CrMn2Mo6W3 (space group Imm2) by DFT (r2SCAN) -> average distance between Mn and its 8 nearest neighbours 2.667 Å